DFT results

## a-Al2O3 on a-InGaZnO4, Ga atom (bonded to 4 O at 1.77 to 1.94 Å; 2.7 Å from the defect's centre; 0.5 Å into the amorphous InGaZnO4 from the interface) at an O vacancy (charge +2; 0.2 Å into the amorphous InGaZnO4 from the interface) in a stack
PBEsol ΔSCF on HSE06 geometries results
remark: atoms' shifts narrowly missed their lab check; one small model of the interface; includes a wider rearrangement of the stack
Ga 2p binding energy shift arising from final-state effects, relative to the average line inside the amorphous InGaZnO4 in the absence of the defect: 0.15 eV